Computed values

compound; system; method; remark; ¹⁷O NMR quadrupolar coupling parameter C_Q [MHz]
non-crystalline InGaZnO4 formed by cooling at 3 kelvin per picosecond; "O atom (bonded to 3 In and 1 Ga; 2.61 Å from the defect) at interstitial H (charge -1; as a hydroxyl; nearest metals In at 2.5 Å, Zn at 2.6 Å, In at 2.6 Å, Ga at 2.8 Å and Zn at 2.8 Å)"; LAK on r²SCAN geometries; "such values missed their lab check; a learned potential made the glass; it may ionize in a larger cell; metals trap two of the electrons, and in HSE06 such forms are almost never as stable as charge +1"; -1.68